Crystal; Symmetry; Case; Method; Remark; Result
an N vacancy in a stack of amorphous ZrO2 between TiN(001) electrodes; -; in the electrode's outer plane at interface 1, at a site bonded to 5 Ti, 8.6×10¹³ per cm²; r²SCAN; one site in one model; nearest Ti-Ti distance spanning the vacancy 3.06 Å
clean (0001) surface of ruthenium; -; "surface Ru atom (bonded to 9 Ru, and to F of the adsorbate; level with the adsorbate-free surface's top heavy atom; one of 2 alike) beside intact adsorbed hexafluorobutadiene, surface coverage 0.99 nm⁻²"; r²SCAN ΔSCF on r²SCAN+rVV10 geometries; its lab check passed, but had no case like this; "Ru 3d5/2 binding energy (referenced to the Fermi level, calibrated to one measured line) 279.68 eV; Ru 3d5/2 core-level shift with respect to the substrate line -0.31 eV; initial-state contribution to the Ru 3d5/2 core-level shift relative to the substrate peak -0.24 eV; screening component of the substrate-referenced ruthenium 3d5/2 binding-energy shift -0.07 eV"
amorphous HfO₂ with 6.7 OH/nm²; -; "reaction O-H* + Hf(NMe2)4 → O-Hf(NMe2)3* + HNMe2 (Hf(NMe2)4 = tetrakis(dimethylamido)hafnium) at a full inhibitor layer of ethanethiol (bound by EtSH + OH* → C2H5S* + H2O; 3.3 per nm²), 1.19 nm² surface unit cell"; HSE06-D3(BJ)//r²SCAN+rVV10; "not checked against measurements; one patch of a glass that a learned potential made"; "final-state energy with products adsorbed, relative to reactants at infinite separation -0.93 eV; reaction energy from the separated reactants to the separated products -1.27 eV"
the aqueous cleavage of the Ge-Si bond of GeH2(OH)-SiH3 (a cluster model of SiGe) by HF; -; 3 further explicit waters, etchant at 1 mol/L, direct path with no adduct; r²SCAN-D4/SMD//B3LYP-D4; this method missed its lab check; "relative Gibbs energy of the pre-reactive complex (25 °C, separated reactants as zero) 12.7 kJ mol⁻¹; Gibbs energy of activation Δ‡G with respect to the separate reactants (Ge-F forms as Ge-Si breaks, transfer of 4 H, T = 25 °C) 141.4 kJ mol⁻¹; ΔG of the product complex vs. separated reactants (25 °C) -12.2 kJ mol⁻¹"
osmium (Os); P6₃/mmc, #194; vacancy-mediated migration of tungsten, substituting for Os, as a complex with a vacant Os site; PBEsol on r²SCAN geometries; not checked against measurements; "migration barrier within the (001) plane 3.28 eV; upper-bound activation energy for migration in three dimensions 3.41 eV; highest transition-state energy among the impurity hops, referenced to the ground-state impurity–vacancy complex 2.49 eV; solute–vacancy binding enthalpy at 0 K (positive when the pair is bound) 0.02 eV"
abstraction reaction GaF₃ + SiH₃ → GaF₂ + SiH₃F in the gas phase; -; -; ωB97X-D3(BJ); -; "ΔS‡(298 K, 1 bar) relative to separated reactants on the doublet surface -140.1 J/(mol K); ZPE(TS) − ΣZPE(isolated reactants) for the doublet path 8.3 kJ mol⁻¹"
F2 adsorbed on amorphous Al2O3 with 7.2 F per nm²; -; coverage 0.90 per nm², intact; r²SCAN+rVV10; "one small patch, and a learned potential made the glass; the surface is metastable, as it has a lower form; at best metastable, as a reacted form is lower in r2SCAN+rVV10"; "length of the shortest adsorbate-to-surface F-Al bond 2.07 Å; largest adsorption-induced change in F-F bond length 0.054 Å"
Ti₂AlC; P6₃/mmc, #194; Bᵢ migration, fast-diffusion direction, parallel to the (001) plane; PBEsol + harmonic transition-state theory on rescaled r²SCAN geometries and vibrations; not checked against measurements; "log₁₀[D(100 °C)/(m² s⁻¹)] -20.3; log₁₀[D(400 °C)/(m² s⁻¹)] -14.0; log₁₀[D(800 °C)/(m² s⁻¹)] -11.1; apparent activation energy of the diffusion coefficient at 400 °C 1.05 eV; log₁₀[D₀/(m² s⁻¹)] at 400 °C -6.1"
bare molybdenum(110); -; thiophene adsorbed, 10 Pa gas pressure, 1.12 nm² cell; transition-state theory on rev-vdW-DF2//r²SCAN+rVV10; this method missed its lab check on desorption; log10 θ_mol,eq (fractional, non-reactive) at 250 °C 0.0
Cl at the Rh(111)/Ti(0001) coincidence interface; -; area per solute 1.00 nm², surface cell ratio 16:13, relative rotation 13.9°, residual Ti strain 1.6% / 1.6%; GGA-PBEsol; "not checked against measurements; an idealized interface, with no sites tried inside the Ti; a lower, rearranged form isn't counted"; solute segregation energy to the lowest-energy site from a substitutional site in bulk Rh (negative if bound) -0.93 eV
reaction Al(CH3CH(CH2)CH3)3* → Al(CH3CH(CH2)CH3)2* + CH3CH(CH2)CH3* on Al-terminated Al3Ti(110); -; -; optB88-vdW//rev-vdW-DF2; the same calculation in rev-vdW-DF2 missed its lab check; "energy barrier for the surface reaction from the adsorbed initial state 0.07 eV; transition-state energy relative to the gas-phase reactant -1.14 eV"
intermediate in the gas-phase ligand-exchange reaction TaI₅ + Al(CH₃)₂Cl → TaClI₄ + Al(CH₃)₂I; -; on the singlet surface, new bonds made with the old ones still present; ωB97X-D3(BJ); -; "r_Ta–I (bond cleaved in the reaction) 2.86 Å; Mayer bond order for the tantalum–iodine bond that undergoes cleavage in the reaction 0.72; r_Al–Cl (bond cleaved in the reaction) 2.29 Å; Mayer bond order for the aluminum–chlorine bond that undergoes cleavage in the reaction 0.61; Ta-Cl internuclear distance for the bond formed in going from reactants to products 2.56 Å; bond order (Mayer) of the Ta–Cl bond formed on going from reactants to products 0.58"
interstitial Zn in amorphous MgAl₂O₄; -; charge +2, Fermi level at the gap centre, ⟨lowest-energy site⟩ averaged over the simulation cells; HSE06 on r²SCAN geometries; "not checked against measurements; a learned potential made the glass"; E_sol vs. isolated Zn atom -1.15 eV
β-Si₃N₄(0001) with 6.0 OH/nm² and 6.0 NH/nm²; -; reaction O-H* + MoCl5 → O-MoCl4* + HCl, 10 Pa gas pressure, 1.50 nm² cell; transition-state theory on r²SCAN+rVV10; "this method missed its lab check on sticking probabilities; a higher saddle may lie on the way; includes a surface proton's move; the slab has a lower form"; "Arrhenius activation energy of the reaction from the adsorbed state at 250 °C 1.55 eV; log10 A (s⁻¹), reaction from the adsorbed state, 250 °C 13.2; decadic logarithm of the rate coefficient in s⁻¹ for reaction out of the adsorbed state at 250 °C -1.7"
InAs; F-43m; Sn on As's site at the antiphase boundary on (110), after sliding sideways from the ideal structure, charge -1; r²SCAN; "not checked against measurements; the reference site may not be converged"; ΔE_seg (site adjacent to the fault plane, nearest position, negative = segregation favored) -0.561 eV
H_i near the a-HfO₂/a-InGa₃Zn₂O₈ interface; -; on the a-InGa₃Zn₂O₈ side, 0.2 Å from interface 1, bonds: 1 O at charge +1, 1 Hf and 1 Zn at charge -1; HSE; "one site in one model; a metastable level; this method missed its lab check; includes rebonding"; "energy of the vertical -1 → 0 charge transition level measured from the valence band edge of amorphous InGa₃Zn₂O₈ 0.87 eV; reorganisation energy released in charge state 0 after vertical charge transition from -1 1.33 eV; ΔQ (0/-1) 13.8 amu^½ Å"
TaIrSi; Pnma, #62; after r2SCAN structural relaxation, unit cell with b < a < c; r²SCAN+SOC + Boltzmann transport with a constant mean free path; not checked against measurements; "orbital magnetoresistance with the field perpendicular to the current (three-axis average, field × mean free path = 100 T nm) 1.7 %; orbital magnetoresistance with the field perpendicular to the current (three-axis average, field × mean free path = 1000 T nm) 70 %; longitudinal orbital MR ratio [ρ(B) − ρ(0)]/ρ(0) at Bℓ = 100 T nm, three-axis mean 0.52 %; longitudinal orbital MR ratio [ρ(B) − ρ(0)]/ρ(0) at Bℓ = 1000 T nm, three-axis mean 15 %"
F adatom on Ir(211) precovered with 14.6 F atoms per nm²; -; 1.09 nm² surface supercell; RPBE//rev-vdW-DF2; "the same calculation in rev-vdW-DF2 missed its lab check on clean surfaces; the layer rearranges into a higher form than its reference, and a lower one may exist; the layer has a lower arrangement that the search missed"; "energy of adsorption (negative = exothermic) -2.01 eV; ΔE_ads relative to the clean surface (positive = weaker adsorption) 1.77 eV"
gaseous GeMeCl⁺; -; doublet, cation of: chloro(methyl)germanium; ωB97X-D3(BJ); -; "Ge Hirshfeld charge 0.73 e; Hirshfeld (stockholder) charge of the coordinated methyl group 0.21 e; Cl Hirshfeld charge 0.06 e; unpaired spin population on germanium from Hirshfeld analysis 0.58; Hirshfeld spin population on the methyl ligand 0.28; unpaired spin population on chlorine from Hirshfeld analysis 0.14"
InAs (F-43m) at 6.25% Sc occupancy of the In site (1.1×10²¹ Sc atoms per cm³); -; periodic doping, neutral charge state, lattice vectors held at pristine r2SCAN+rVV10 values, SOC off; r²SCAN; not checked against measurements; "mean energy of the lowest Sc d level in the conduction band (above the valence band edge) 2.12 eV; bottom of the lowest Sc d level in the conduction band (above the valence band edge) 1.77 eV; top of the lowest Sc d level in the conduction band (above the valence band edge) 2.87 eV; filling of the lowest Sc d level in the conduction band 0.0 %; share on Sc of the lowest Sc d level in the conduction band 47 %"
isolated system of one neutral oxygen atom and one neutral ruthenium atom; -; lowest-lying state found, unrestricted orbitals; scalar-relativistic LDA; unlike r2SCAN's; "N↑ − N↓ at 0.6 Å separation 0.00; N↑ − N↓ at 1.3 Å separation 0.00; N↑ − N↓ at 1.5 Å separation 2"
gas-phase dissociative electron attachment e⁻ + ZnMe(OSiH3) → Zn(OSiH3) + CH3⁻; -; -; PBE0-D3(BJ)//ωB97X-D3(BJ); not checked against measurements; thermochemical threshold Eth(0 K) 3.26 eV
cleavage of the SiF₂–OH bond in gas-phase SiF₂(OH); -; -; ωB97M-V//ωB97X-D3(BJ); not checked against measurements; bond cleavage energy at 0 K 3.20 eV
gaseous CH2I2; -; name: diiodomethane; ωB97M-V without VV10//ωB97X-D3(BJ); -; μ 1.15 D